First-principles data

With HSE12, we obtain for WRh₆Sn in P4/mmm a DOS within ~0.4 eV of EF of 0.355 states/eV per atom.
Calculations on a (112̄0) slab of KTlI₂ in R3̄m (12.3 Å film) with mTASK yield an ionisation energy of 5.45 eV.
With DFT-r2SCAN, we obtain for Li₁₂TaBi₃O₁₆ in R3m an atomic volume of 10.0 Å^3/atom.
Calculations on ZrTa₇C₄ in P3m1 with HSEsol yield an atomic volume of 13.8 Å^3/atom.